Computed values

compound, case, method, remark, "log₁₀ Dq (cm² s⁻¹), q = +2, at 100 °C", "log₁₀ Dq (cm² s⁻¹), q = +2, at 200 °C", "log₁₀ Dq (cm² s⁻¹), q = +2, at 300 °C", "log₁₀ Dq (cm² s⁻¹), q = +2, at 400 °C"
"low-density a-InGaZnO₄ containing one V_O, ρ = 4.75 g cm⁻³", S4 (168-atom structural model), DD-PBE0 + transition-state theory with r²SCAN prefactors, a learned potential made the glass; not checked against measurements; corrected for the glass's own relaxation, -22.2, -17.7, -14.8, -12.8